Computed values

Task: estimate the r2SCANh result for GaAl2B2N5 in R3m.
Answer: theoretical E<sub>gap</sub> 3.96 eV